We ran HSE06 ΔSCF on r2SCAN geometries on the Sn-H pair (Sn_In–Hᵢ) in CuAu-I ordered InGaAs₂ (In and Ga in alternate (001) planes (the real alloy is mostly random), charge 0, atom: As with 2 Ga at 2.48 to 2.50 Å, 1 Sn at 2.61 Å and 1 In at 2.64 Å, 2.6 Å from the defect) (remark: such values missed their lab check; one k-point can split like atoms by about 0.3 eV) and found that its binding-energy shift of the As 3d photoemission peak from its position in the defect-free material is 0.12 eV.